Within r2SCAN+rVV10, BaBi2Al2O7 (space group R32) ((0001) plane strained biaxially by -1.5%) is found to have a computed band gap of 3.86 eV.